Formula & Case & Theory & Remark & BE(Si 2p) from the Fermi level after calibration against a single measured line [eV] \\
\hline
amorphous SiO2 layer between (001)-oriented TaN electrodes with an additional 4.0 oxygen atoms per square nanometre & Si atom (bonded to 4 O at 1.59 to 1.67 Å; 5.4 Å into the amorphous SiO2 from the electrode's outer plane) in a stack & r²SCAN ΔSCF & atoms' shifts narrowly missed their lab check; one small model of the interface; the oxide's binding energies are probably too high & 103.33 \\